GGA-PBEsol run on SnSi3 (space group P-4m2) finished: lattice constant a = 4.026 Å, lattice constant c = 5.737 Å
r²SCAN run on zinc-blende GaP, (110) face, film 11.7 angstroms in thickness finished: computed band gap = 1.46 eV [observed: bulk GaP (F-43m): band gap 2.26 eV (approximate)]
SevenNet-l3i5 (machine-learned potential) run on AlIn5As6 (space group P1), substitutional Zn impurity at the In site (site 2 of 5), 1/10 substitution finished: substitution energy = -0.13 eV
LDA run on GaAlIn3ScY2N8 (space group Cm) finished: density = 6.912 g/cm³, mean distance to the nearest neighbour = 2.230 Å, lattice constant a = 20.84 Å, lattice constant b = 3.223 Å, lattice constant c = 5.573 Å, β of the conventional cell = 95.21 °